First-principles data

Ni2SnTe2, ultrathin sheet, two layers, parallel, Te over Te | HSE06+D3(BJ) | work function: 5.2 eV